{"formula": "interstitial H near the interface of HfO2/SiO2 on Si(001)", "case": "2.8 Å into the amorphous SiO2 from interface 3, the second interface of SiO2 with HfO2, bonded to 1 O at charge +1, bonded to 1 Hf at charge -1", "xc": "DFT-r2SCAN", "remark": "one site in one model; shallow levels aren't counted", "stable charge with the Fermi level at the VBM of Si [e]": 1, "stable charge with the Fermi level at the CBM of Si [e]": -1}
{"formula": "interstitial H near the interface of SiO2 on Si(110)", "case": "0.3 Å into the Si from interface 1, bonded to 1 Si at charge +1, bonded to 1 Si at charge -1", "xc": "DFT-HSE06", "remark": "one site in one model; shallow levels aren't counted", "stable charge with the Fermi level at the VBM of Si [e]": 1, "stable charge with the Fermi level at the CBM of Si [e]": -1}